Computed values

At the PBEsol level, Ag2 Cu1 P1 Se4 in I-4 shows a formation energy from the elements of -0.09 eV atom⁻¹. According to PET-OMAD-S (machine-learned potential), Pb1 Ta3 in P4/mmm has a formation energy from the elements of 0.21 eV atom⁻¹. At the r2SCAN level, Bi3 La3 Lu1 Sb3 Y2 in Cm shows a formation energy from the elements of -1.31 eV atom⁻¹. According to LDA, H6 Na1 Ru1 Y1 in F-43m has a formation energy from the elements of -0.66 eV atom⁻¹. At the WC level, C1 Ga1 Li1 in F-43m shows a formation energy from the elements of 0.15 eV atom⁻¹. According to PBEsol, Ca3 O6 Se1 in R-3 has a formation energy from the elements of -2.26 eV atom⁻¹. According to PET-MAD-S 1.6+D3(BJ) (machine-learned potential), As1 Cl4 P3 Te4 in P3m1 (remark: doubtful: it relaxed to a cell whose proportions differ from the given one's by over 8%) has a formation energy from the elements of -0.27 eV atom⁻¹. According to r2SCAN, Al3 Nb1 Ni2 in P4/mmm has a formation energy from the elements of -0.59 eV atom⁻¹. At the rVV10 level, Ge1 Si1 Sn1 in P3m1 shows a formation energy from the elements of 0.13 eV atom⁻¹. At the rVV10 level, Lu1 O6 Sc2 Sn3 in C2/m (remark: doubtful: it includes the strain energy of another functional's geometry) shows a formation energy from the elements of -2.62 eV atom⁻¹. At the MACE-MPA-0 (machine-learned potential) level, As1 O1 Se1 in I4/mmm shows a formation energy from the elements of -0.37 eV atom⁻¹. At the PBEsol level, CoAsS in Pca21 shows a formation energy from the elements of -0.58 eV atom⁻¹. At the r2SCAN level, Ge2 Hf1 O8 Pb1 in Pmmm shows a formation energy from the elements of -1.99 eV atom⁻¹. At the LDA level, As1 Ga4 In2 P3 Sb2 in C2 shows a formation energy from the elements of -0.20 eV atom⁻¹. At the PBEsol level, Ba1 Ca2 N8 Sr1 in P2 shows a formation energy from the elements of -0.62 eV atom⁻¹. At the r2SCAN level, Al1 Ba1 O8 P2 in P-3m1 shows a formation energy from the elements of -2.74 eV atom⁻¹. According to PBEsol, Ag1 Hf1 Zn2 in Fm-3m has a formation energy from the elements of -0.11 eV atom⁻¹. According to r2SCAN+D3(BJ)-ATM, Y2Si2O7 in P21/m has a formation energy from the elements of -3.54 eV atom⁻¹. According to LDA, O4 Sc1 Ta1 in I-4m2 has a formation energy from the elements of -3.71 eV atom⁻¹. According to mBEEF, Cu2 Mg1 O1 Si1 Te3 in Cm (remark: doubtful: it includes the strain energy of another functional's geometry) has a formation energy from the elements of -0.64 eV atom⁻¹. According to LAK, As1 Ga1 P1 Tl1 in R3m (remark: doubtful: it includes the strain energy of another functional's geometry) has a formation energy from the elements of -0.09 eV atom⁻¹. According to PBEsol, La2 Mg1 N1 Pt1 in P4/mmm has a formation energy from the elements of -0.89 eV atom⁻¹. At the HSE06 level, Bi1 O4 Sc1 in P2/c shows a formation energy from the elements of -1.98 eV atom⁻¹. According to r2SCAN, C1 N4 Zr5 in P-6m2 has a formation energy from the elements of -1.30 eV atom⁻¹.